compound, case, functional, remark, result
"AlMe3 adsorbed on 4H-SiC(0001), with one OH on each top Si atom", "coverage 1.02 per nm², intact", CCSD(T)-corrected RPA+rSE//r²SCAN+rVV10, "not checked against measurements; an idealized termination; counts from the monomer, though the vapour can be largely dimers", adsorption energy (negative if bound) -0.70 eV
aluminum (Al), "W-vacancy pair (W_Al–V_Al), in the lowest form on its migration path", RPBE, the same calculation in PBEsol missed its lab check, lowest principal value of the elastic dipole (positive if it expands the crystal) -6.0 eV; middle principal value of the elastic dipole (positive if it expands the crystal) -5.0 eV; highest principal value of the elastic dipole (positive if it expands the crystal) -5.0 eV
bare Ru(0001), "reaction Hf(NMe2)4 → C8H23HfN4* + H* (by C-H scission; Hf(NMe2)4 = tetrakis(dimethylamido)hafnium) at a full inhibitor layer of iodoethane (bound by EtI → C2H4* + I* + ½ H2; 2.5 per nm²), less one molecule per cell,, 1.57 nm² cell", rev-vdW-DF2//r²SCAN+rVV10, "not checked against measurements; no path to this product was searched; the inhibitors move aside, over an unknown barrier", reaction energy (from the separated reactants to the adsorbed products) -0.98 eV
aqueous-phase silicon–oxygen bond cleavage by H3PO4 in hydrogen silsesquioxane modeled as the SiH(OSiH3)2–OSiH3 cluster, "3 further explicit waters, etchant at 1 mol/L, associative path", ωB97M-V/C-PCM//B3LYP-D4, this method missed its lab check; the change with temperature is unreliable, "log10 of the Eyring rate per bond in s⁻¹ (80 °C, 1 mol/L of etchant) -0.9; log10 of the Eyring rate per bond in s⁻¹ (160 °C, 1 mol/L of etchant) -0.4"
amorphous Ga-Zn mixed oxide with a molar Ga-to-Zn ratio of 5:1, "O atom (neighbours Ga at 1.86 Å (which has 4 O), Ga at 1.93 Å (4 O), Zn at 2.11 Å (4 O); 2.71 Å from the defect) at an O vacancy (charge +1; the missing O was bonded to 3 Ga; nearest metals Ga at 1.9 Å, Ga at 2.1 Å, Ga at 2.2 Å, Zn at 2.9 Å and Ga at 3.0 Å)", LAK on r²SCAN geometries, a learned potential made the glass; it may ionize in a larger cell; this form is never the stable one in HSE06, net s spin on the atom (in its PAW sphere) 0.015 electrons; net p spin on the atom (in its PAW sphere) 0.049 electrons
"N-adsorbed NiAl(110) (θ = 13.0 N/nm², initially adsorbate-free surface)", 0.92 nm² cell, r²SCAN+rVV10, "a rebuilt layer, which a real surface needn't reach; from a provisional projection", mean ICOHP of the intact back bonds to Ni before the modification (lifted surface Al bonded to 3 N of the added atoms) -1.62 eV; mean ICOHP of the intact back bonds to Ni after the modification (lifted surface Al bonded to 3 N of the added atoms) -0.47 eV
β-Si3N4(10-10) bearing 4.5 NH2 groups and 4.5 NH groups per nm², "reaction NH2* + HCOOH → O2CH* + NH3 (surface group's replacement), 1.32 nm² cell", r²SCAN+rVV10, -, length of the new Si-O bond in the product 1.69 Å
Mo adatom bearing a cyclic C(CH2CH2)CHCHCHCH ligand on Mo(110), -, rev-vdW-DF2, -, shortest bond from adsorbate Mo to surface Mo 2.40 Å; shortest bond from adsorbate C to surface Mo 2.18 Å; shortest bond from adsorbate H to surface Mo 2.03 Å; longest C-C bond length within the adsorbate 1.54 Å; C-H bond length within the adsorbate 1.18 Å; Mo-C bond length within the adsorbate 2.56 Å
amorphous In-Ga-Zn-O (In:Ga:Zn = 5:1:3), "In atom (neighbours O at 2.08, 2.12, 2.14, 2.16 and 2.20 Å; nearest metal Zn at 3.10 Å; 2.26 Å from the defect) at an O vacancy (charge +1; the missing O was bonded to 1 In, 1 Ga and 1 Zn; nearest metals Ga at 1.6 Å, Zn at 1.7 Å, In at 2.3 Å, Zn at 3.4 Å and In at 3.5 Å)", HSE06 on r²SCAN geometries, a learned potential made the glass; it may ionize in a larger cell; this form is never the stable one in HSE06, net s spin on the atom (in its PAW sphere) -0.001 electrons; net p spin on the atom (in its PAW sphere) 0.000 electrons; net d spin on the atom (in its PAW sphere) 0.002 electrons
reaction NH* + O* → OH* + N* on Mo/Si-terminated tetragonal MoSi2(110), -, harmonic transition-state theory on optB88-vdW//rev-vdW-DF2, the same calculation in rev-vdW-DF2 missed its lab check on barriers, "log10 of the forward rate constant in s⁻¹ (200 °C, per site at unit coverages) 0.7; log10 of the forward rate constant in s⁻¹ (300 °C, per site at unit coverages) 2.8; log10 of the forward rate constant in s⁻¹ (400 °C, per site at unit coverages) 4.2; log10 of the backward rate constant in s⁻¹ (300 °C, per site at unit coverages) 7.5"
SiO2 on Si0.5Ge0.5(001) strained to Si, "Si dangling bond (backed by one Ge, one O and one Si) (charge 0; spin moment 1 μB; 0.7 Å into the Si0.5Ge0.5 from the interface; nearest its centre are Si at 0.0 Å, O at 1.6 Å and Si at 2.3 Å) in a stack", PBEsol on HSE06 geometries, atoms' shifts narrowly missed their lab check; one small model of the interface; the alloy is an ordered stand-in, "initial-state O 1s binding-energy shift caused by the defect (one atom 3.7 Å from the defect's centre) 0.02 eV; initial-state Si 2p binding-energy shift caused by the defect (mean over 2 atoms 3.8 Å from the defect's centre, the lower in value of 2 sorts there) -0.02 eV; initial-state Si 2p binding-energy shift caused by the defect (one atom 3.8 Å from the defect's centre, the higher in value of 2 sorts there) 0.04 eV; initial-state O 1s binding-energy shift caused by the defect (one atom 3.8 Å from the defect's centre) 0.01 eV; initial-state Ge 2p binding-energy shift caused by the defect (one atom 3.8 Å from the defect's centre) -0.01 eV; initial-state Si 2p binding-energy shift caused by the defect (mean over 2 atoms 3.9 Å from the defect's centre) 0.01 eV"
polar orthorhombic (Pca21) HfO2 with Sr on 3.12% of the cation sites and compensating vacancies on 1.56% of the O sites, "(111) film at -3% biaxial strain, one quasi-random Hf31SrO63 cell", DFT-PBEsol, not checked against measurements, mean static permittivity (at fixed strain) 21.4; static permittivity normal to the film (at fixed strain) 23.7; mean optical permittivity 5.11; static permittivity along the long axis a (at fixed strain) 18.8; static permittivity along b (at fixed strain) 22.1; static permittivity along the polar axis c (at fixed strain) 23.2